First-principles data

Calculations on Zr-doped wurtzite AlN with Zr on 6.25% of cation sites and charge-compensating vacancies on 2.08% of cation sites ((0001) film, +1% biaxial strain, one Al44Zr3N48 SQS, single-domain) with r2SCAN+rVV10 yield a piezoelectric tensor component e33 at fixed internal coordinates of -0.37 C m⁻², an internal-strain part of the piezoelectric stress constant e33 of 2.61 C m⁻² and a clamped-ion C33 of 425 GPa.
Calculations on polar orthorhombic (Pca21) Hf0.5Zr0.5O2 with Y on 12.5% of the cation sites and compensating vacancies on 3.12% of the O sites ((111) film at +2% biaxial strain, one quasi-random Hf14Zr14Y4O62 cell, single domain, axis 1 the long one and 3 along the polarization as counted from fluorite) with r2SCAN+rVV10 (remark: the polar phase is strongly distorted) yield a piezoelectric tensor component e33 at fixed internal coordinates of 0.47 C m⁻², an internal-strain part of the piezoelectric stress constant e33 of -0.86 C m⁻² and a clamped-ion C33 of 413 GPa.
With r2SCAN+rVV10, we obtain for wurtzite Al0.67Sc0.33N co-doped with Mg (2.08% of cation sites) and Hf (2.08% of cation sites) (cell and ions relaxed to zero stress, one Al30Sc16HfMgN48 SQS cell, single ferroelectric domain) a piezoelectric tensor component e33 at fixed internal coordinates of -0.50 C m⁻², an internal-strain part of the piezoelectric stress constant e33 of 3.12 C m⁻² and a clamped-ion C33 of 357 GPa.
Calculations on aluminum-doped HfO2 in the polar Pca2_1 phase, Al on 6.25% of cation sites with compensating V_O on 1.56% of O sites ((111) layer strained biaxially by -1%, random alloy modelled by a single Hf30Al2O63 SQS, no domain walls, long axis as 1 and polarization direction as 3, fluorite taken as the nonpolar reference) with r2SCAN+rVV10 yield a piezoelectric tensor component e33 at fixed internal coordinates of 0.55 C m⁻², an internal-strain part of the piezoelectric stress constant e33 of -2.17 C m⁻² and a clamped-ion C33 of 475 GPa.
Calculations on Hf-doped wurtzite AlN with Hf on 6.25% of cation sites and charge-compensating vacancies on 2.08% of cation sites ((0001) film, 0% biaxial strain, one Al44Hf3N48 SQS, single-domain) with r2SCAN+rVV10 yield a piezoelectric tensor component e33 at fixed internal coordinates of -0.45 C m⁻², an internal-strain part of the piezoelectric stress constant e33 of 2.16 C m⁻² and a clamped-ion C33 of 455 GPa.
Calculations on aluminum-doped Hf0.5Zr0.5O2 in the polar Pca2_1 phase, Al on 12.5% of cation sites with compensating V_O on 3.12% of O sites (σ = 0, Hf14Zr14Al4O62 SQS (one configuration), monodomain, direction 1 = longest axis, direction 3 = +P defined from the fluorite structure) with r2SCAN+rVV10 (remark: the polar phase is strongly distorted; a more distorted form of the stress-free polar phase is lower; linear only in small strains) yield a piezoelectric tensor component e33 at fixed internal coordinates of 0.49 C m⁻², an internal-strain part of the piezoelectric stress constant e33 of -3.55 C m⁻² and a clamped-ion C33 of 446 GPa.
With r2SCAN+rVV10, we obtain for Hf0.5Zr0.5O2 in the polar orthorhombic Pca2_1 structure with La replacing 6.25% and Ga replacing 6.25% of the cations, charge-balanced by vacancies on 3.12% of the O sites (σ = 0, Hf14Zr14La2Ga2O62 SQS (one configuration), monodomain, direction 1 = longest axis, direction 3 = +P defined from the fluorite structure) a piezoelectric tensor component e33 at fixed internal coordinates of 0.52 C m⁻², an internal-strain part of the piezoelectric stress constant e33 of -1.90 C m⁻² and a clamped-ion C33 of 416 GPa.
With r2SCAN+rVV10, we obtain for ZrO2 in the polar orthorhombic Pca2_1 structure with Al replacing 6.25% and Ga replacing 6.25% of the cations, charge-balanced by vacancies on 3.12% of the O sites (σ = 0, Zr28Al2Ga2O62 SQS (one configuration), monodomain, direction 1 = longest axis, direction 3 = +P defined from the fluorite structure) (remark: the polar phase is strongly distorted) a piezoelectric tensor component e33 at fixed internal coordinates of 0.41 C m⁻², an internal-strain part of the piezoelectric stress constant e33 of -1.64 C m⁻² and a clamped-ion C33 of 430 GPa.
With r2SCAN+rVV10, we obtain for B4 ZnO with 4.17% S occupancy of the anion site (Zn48O46S2 periodic cell, no epitaxial constraint, relaxed lattice, free of domain walls) a piezoelectric tensor component e33 at fixed internal coordinates of -0.67 C m⁻², an internal-strain part of the piezoelectric stress constant e33 of 1.97 C m⁻² and a clamped-ion C33 of 307 GPa.
With r2SCAN+rVV10, we obtain for polar orthorhombic (Pca21) Hf0.5Zr0.5O2 with Te on 6.25% of the cation sites (stress-free, one quasi-random Hf15Zr15Te2O64 cell, single domain, axis 1 the long one and 3 along the polarization as counted from fluorite) a piezoelectric tensor component e33 at fixed internal coordinates of 0.65 C m⁻², an internal-strain part of the piezoelectric stress constant e33 of -1.75 C m⁻² and a clamped-ion C33 of 426 GPa.
With r2SCAN+rVV10, we obtain for wurtzite GaN co-doped with Ca (4.17% of cation sites) and Ta (2.08% of cation sites) (cell and ions relaxed to zero stress, one Ga45Ca2TaN48 SQS cell, single ferroelectric domain) a piezoelectric tensor component e33 at fixed internal coordinates of -0.86 C m⁻², an internal-strain part of the piezoelectric stress constant e33 of 1.73 C m⁻² and a clamped-ion C33 of 438 GPa.
Calculations on wurtzite AlN with Ca on 8.33% of the cation sites and Zr on 8.33% of the cation sites ((0001) film at -3% biaxial strain, one quasi-random Al40Ca4Zr4N48 cell, single domain) with r2SCAN+rVV10 yield a piezoelectric tensor component e33 at fixed internal coordinates of -0.64 C m⁻², an internal-strain part of the piezoelectric stress constant e33 of 1.70 C m⁻² and a clamped-ion C33 of 468 GPa.